Calculated properties

Q: What does r²SCAN+rVV10 give for the band of the Ge-Si stretch of SiH bonded to two Cl and Ge (one mode per cell) at the reacting site after the step SiH2Cl2(g) → SiHCl2* + H* (at the two atoms of one dimer (bare Ge and bare Ge)) on adsorbate-free Ge(001)-(2x1) (cell covering 2.6 square nanometres) (remark: the product may have lower forms)?
A: The mean length of the stretching bonds is 2.357 Å, the Cartesian force constant between the bond's two atoms (along the bond) is 9.4 eV/Å² and the share of the named motion in the band is 67 %.

Q: What does r²SCAN give for planar-constrained hexagonal h-AlN with 12.5% of the cations replaced by Mg and 4.17% by W (σ = 0, single SQS configuration, Al40Mg6W2N48) (remark: the same calculation in HSE06 missed its lab check)?
A: The calculated band gap (counting any defect levels) is 1.14 eV.

Q: What does GGA-PBEsol give for the type A step edge (close-packed, square-microfaceted) on the titanium-terminated (111) face of titanium mononitride (space group Fm-3m) (unreconstructed single-height step, (113) vicinal with 4.3 Å terraces, PBEsol 2nd-most-stable edge at midpoint μ, minimum coordination 3 at Ti, surplus of 0.33 N atoms per period over bulk plus terraces) (remark: such dipoles came out smaller than the few measured ones)?
A: The step dipole moment per period (positive if it lowers the work function) is 0.518 D.

Task: estimate the PBEsol on HSE06 geometries result for a substitutional Au dopant adjacent to Mn in an interstitial position in diamond cubic silicon (charge +1, spin 3/2, about C3v symmetry, nucleus: Au with 4 Si at 2.34 to 2.50 Å and 1 Mn at 2.57 Å, part of the defect, 2.57 Å from the atom with the most spin) (remark: transition-metal guests' couplings missed their lab check; may be spin-contaminated; sensitive to the k-mesh; the orbital term is left out, and may be large).
Answer: isotropic ¹⁹⁷Au hyperfine coupling a 21.2 MHz and axial ¹⁹⁷Au hyperfine coupling b (A∥ = a + 2b) 1.95 MHz

Q: What does ωB97M-V//ωB97X-D3(BJ) give for the gas-phase formation of HfHI3 and GeH3I from HfI4 and GeH4 via ligand exchange?
A: The Eckart tunneling factor at the highest transition state (100 °C) is 1, the Eckart tunneling factor at the highest transition state (200 °C) is 1, the Eckart tunneling factor at the highest transition state (300 °C) is 1 and the Eckart tunneling factor at the highest transition state (400 °C) is 1.

Task: estimate the RPBE on r²SCAN geometries result for In on Mo's site in amorphous MoN (mean over sites) (remark: not checked against measurements; a learned potential made the glass).
Answer: substitution energy (against bulk In and bulk Mo) 2.47 eV

Q: What does rev-vdW-DF2//r²SCAN+rVV10 give for the ligand transfer F* + SOCl2 → Cl* + SOFCl, which hands Cl to a top La atom (originally bonded to 9 F) on LaF3(0001) surface (simulation cell with a 1.33 nm² cross-section parallel to the surface) (remark: not checked against measurements)?
A: The adsorption energy before reaction (negative if bound) is -0.61 eV, the reaction energy (from the separated reactants to the separated products) is -0.09 eV, the reaction energy (from the separated reactants to the adsorbed products, before desorption) is -0.46 eV and the desorption energy of the gaseous product is 0.37 eV.

Task: estimate the DD-PBE0 on HSE06 geometries result for Co on Al's site in alpha-Al2O3 (space group R-3c) (charge +1, spin 1/2, about C3 symmetry, nucleus: O with 4 Al at 1.83 to 1.98 Å, 3.79 Å from the atom with the most spin, mean of 3 alike).
Answer: isotropic ¹⁷O hyperfine coupling a -0.78 MHz, axial ¹⁷O hyperfine coupling b (A∥ = a + 2b) -0.41 MHz, quadrupole coupling eQVzz/h of ¹⁷O 2.34 MHz and net spin on the atom (in its Voronoi cell) 0.001 electrons

Task: estimate the r²SCAN result for substitutional Ti on the Hf site adjacent to N in an interstitial position in monoclinic hafnium dioxide (spin magnetic moments of 0 and 1 μB in charge states +1 and 0, respectively, metastable in charge state +1) (remark: one charge is never the lowest (negative U); the host also self-traps holes; such energies were too low in their lab check).
Answer: vertical emission energy if radiative (hole capture at charge 0) 0.07 eV and vertical photoionization energy (hole release from charge +1) 2.25 eV

Q: What does PW6B95-D3(BJ)//ωB97X-D3(BJ) give for the gas-phase formation of In(CH3)2Cl and Ti(CH3)Cl3 from In(CH3)3 and TiCl4 via ligand exchange (remark: not checked against measurements)?
A: The reaction enthalpy at 298 K is -9.2 kJ/mol.

Task: estimate the RPBE on rescaled r²SCAN geometries result for the V_Al–Br complex in IrAl (space group Pm-3m) (Br coordinated by 8 Ir and 6 Al, vacancy formation energy included, Br referenced to Br2 gas and removed Al to elemental Al) (remark: not checked against measurements; the real crystal is probably full of vacancies, unlike this ideal one).
Answer: solution energy (without zero-point energy) 6.38 eV and solution energy (with zero-point energy from r2SCAN) 6.40 eV

Q: What does r²SCAN give for an O atom (bonded to 1 In and 2 Ga; 3.01 Å from the defect) at an O vacancy holding one H (charge -1; as H on metal; the missing O was bonded to 2 In and 1 Zn; nearest metals In at 1.5 Å, In at 1.8 Å, Zn at 2.1 Å, Ga at 3.3 Å and Zn at 3.5 Å) in amorphous InGaZnO4 of low density (5.24 g/cm³) (remark: such values missed their lab check; a learned potential made the glass; it may ionize in a larger cell; metals trap two of the electrons, and in HSE06 such forms are almost never as stable as charge +1)?
A: The quadrupole coupling C_Q of ¹⁷O is 4.68 MHz and the field-gradient asymmetry η is 0.81.